| formula | symmetry | method | remark | energy of formation [eV per atom] |
|---|---|---|---|---|
| tetragonal Ba2V2Se2OF2 | I4/mmm, no. 139 | DFT (LDA) | not the ground state; doubtful: it relaxed to a cell whose proportions differ from the given one's by over 8% | -2.44 |
| rhombohedral BePb2Zn2Te5 (beryllium lead zinc telluride) | R3m, no. 160 | PET-OMat-S (machine-learned potential) | - | -0.31 |